Formula, Case, Theory, Remark, Gibbs energy barrier at 25 °C (largest rise from the reactants or any minimum reached first) [kJ/mol]
"rupture of the In–O linkage in [In(OH)3-OSi(OH)3]⁻, a cluster model of indium silicate, on reaction with HF2⁻ under aqueous conditions", "microsolvated by 3 additional H2O, etchant at 1 M, associative route (new group binds the metal first), not the lowest identified", LC-ωPBE-D3(BJ)/SMD//B3LYP-D4, "this method missed its lab check; continuum solvation is poor at so high a charge; the metal has fewer neighbors than in many solids, so may react far more easily than its film; the metal may hold too few waters; ωB97M-V's barriers on metals are below measured ones; forms with a further bridge, which can be much lower, were left out", 22.4